Simulation summary

| crystal | case | functional | remark | result |
|---|---|---|---|---|
| non-crystalline SiO$_2$ with 4.1 surface OH groups per square nanometer | reaction [C5H8O2]H* + RuO4 → [C5H8O2]ORuO2(OH)* at a full inhibitor layer of pivalic acid (bound by tBuCOOH + OH* → C5H9O2* + H2O; 2.8 per nm²), less one molecule per cell,, surface cell area 1.45 nm², p = 10 Pa | transition-state theory on rev-vdW-DF2//r2SCAN+rVV10 | not checked against measurements; one patch of a glass that a learned potential made; the slab has a lower form; with estimated vibrations | Arrhenius parameter E$_a$ for the rate constant from the adsorbed state at 250 °C 1.24 eV; log10 of the first-order rate constant for reaction of the adsorbed species, in s⁻¹, at 250 °C 0.1; log10 of the reverse rate constant in s⁻¹ at 250 °C -5.0; log10 of the reactive sticking probability at 250 °C -11.9 |
| a-Si$_3$N$_4$ with 4.3 NH$_2$/nm² and 4.3 NH/nm² | reaction N-H* + Hf(NEtMe)4 → N-Hf(NEtMe)3* + HNEtMe (Hf(NEtMe)4 = tetrakis(ethylmethylamido)hafnium) at a full inhibitor layer of butanal (bound by butanal → C4H8O*; 0.9 per nm²), surface cell area 1.16 nm², p = 10 Pa | transition-state theory on r2SCAN+rVV10 | not checked against measurements; crowded by its periodic images; its edge-sharing tetrahedra may be unusually reactive; one patch of a glass that a learned potential made; the slab has a lower form; with estimated vibrations | Arrhenius parameter E$_a$ for the rate constant from the adsorbed state at 250 °C 0.53 eV; log10(A / s⁻¹) for the reaction from the adsorbed state at 250 °C 11.1; log10 of the first-order rate constant for reaction of the adsorbed species, in s⁻¹, at 250 °C 6.0 |
| clean (0001) facet of Ru | reaction Hf(OiPr)4 → C12H27HfO4* + H* (by C-H scission; Hf(OiPr)4 = tetraisopropoxohafnium) at a full inhibitor layer of butanethiol (bound by BuSH → C4H9S* + ½ H2; 5.7 per nm²), surface cell area 1.57 nm², p = 10 Pa | transition-state theory on optB88-vdW//r2SCAN+rVV10 | not checked against measurements; from a constrained structure, not a true saddle; the inhibitors move aside, over an unknown barrier; with estimated vibrations | Arrhenius parameter E$_a$ for the rate constant from the adsorbed state at 250 °C 3.82 eV; log10 of the first-order rate constant for reaction of the adsorbed species, in s⁻¹, at 250 °C -25.4; log10 of the reactive sticking probability at 250 °C -35.5 |
| amorphous Al2O3 with 7.2 OH per nm² | reaction [CH3S]* + Mo(CO)6 → [CH3S]Mo(CO)5* + CO at a full inhibitor layer of methanethiol (bound by MeSH + OH* → CH3S* + H2O; 4.5 per nm²), less one molecule per cell,, 1.11 nm² cell, gas at 10 Pa | transition-state theory on ωB97M-V//r2SCAN+rVV10 | not checked against measurements; an unconfirmed saddle; one patch of a glass that a learned potential made; the slab has a lower form; with estimated vibrations | Arrhenius parameter E$_a$ for the rate constant from the adsorbed state at 250 °C 1.07 eV; log10 of the first-order rate constant for reaction of the adsorbed species, in s⁻¹, at 250 °C 1.9; log10 of the reverse rate constant in s⁻¹ at 250 °C 5.4; log10 of the reactive sticking probability at 250 °C -8.0 |